DFT results

| compound | system | functional | remark | free energy difference at 25 °C between the two points that fix the ωB97M-V barrier (upper minus lower) [kJ/mol] |
|---|---|---|---|---|
| Si nitride Si-N scission by H3PO4 (Si(OH)F2-NHSiH3 cluster, aqueous phase) | 3 additional explicit H₂O, etchant at 1 mol L⁻¹, associative reaction path | B3LYP-D4/C-PCM | this method missed its lab check; ωB97M-V's Si-N barriers are far below those from measured etch rates | 28.4 |
| aqueous Si(OH)3-OSiH3 + HF + H3O⁺ reaction (Si–O cleavage, SiO2 cluster model) | with 3 extra water molecules treated explicitly, 1 mol L⁻¹ preassembled etchant, via an associative pathway | B3LYP-D4/C-PCM | this method missed its lab check | 68.6 |
| the aqueous cleavage of the Si-Si bond of SiH2(OH)-SiH(SiH3)2 (a cluster model of silicon) by HF2⁻ | 3 further explicit waters, etchant at 1 mol/L, associative path | B3LYP-D4/C-PCM | this method missed its lab check | 60.0 |
| aqueous oxidation of the Si-H bond of Si(SiH3)(NH2)(OH)-H (a cluster model of silicon with nitrogen) by H2O2 | 1 M etchant, +3 explicit H2O, multi-step oxidation | B3LYP-D4/C-PCM | this method missed its lab check; probably overstates the barrier, as another protonated group would leave first | 63.6 |